First-principles data

When cyclo[CH2CH2CH2CH2CHCH] adsorbed on Si/Ti-terminated Ti5Si3(0001) is calculated with rev-vdW-DF2 (remark: the program warned about an electronic state), the shortest C–Ti bond length between adsorbate and surface is 2.17 Å, the shortest H–Ti bond length between adsorbate and surface is 1.96 Å, the shortest C–Si bond length between adsorbate and surface is 2.37 Å and the max. C-C bond length (adsorbate) is 1.54 Å.